Q: What does r2SCAN+rVV10 give for vacancy-compensated Sr-doped HfO2 in the antipolar Pbca structure, 3.12% Sr on cation sites, 1.56% V_O on O sites (clamped to the polar phase's (001) plane at -1% biaxial strain, in its own lowest orientation, one quasi-random Hf31SrO63 cell)?
A: The average Bader charge of Sr is 1.59 e, the average Bader charge of Hf is 2.72 e and the average Bader charge of O is -1.37 e.

Q: What does r2SCAN+rVV10 give for monoclinic Hf0.5Zr0.5O2, space group P21/c, doped with strontium (3.12% of cation sites) and containing 1.56% compensating oxygen vacancies (clamped to the polar phase's (001) plane at -3% biaxial strain, in its own lowest orientation, one quasi-random Zr16Hf15SrO63 cell)?
A: The average Bader charge of Sr is 1.58 e, the average Bader charge of Hf is 2.71 e, the average Bader charge of Zr is 2.67 e and the average Bader charge of O is -1.35 e.

Task: estimate the r2SCAN+rVV10 result for polar orthorhombic (Pca21) ZrO2 with Sr on 3.12% of the cation sites and compensating vacancies on 1.56% of the O sites (clamped to the polar phase's (001) plane at +2% biaxial strain, in its own lowest orientation, one quasi-random Zr31SrO63 cell).
Answer: average Bader charge of Sr 1.60 e, average Bader charge of Zr 2.69 e and average Bader charge of O -1.35 e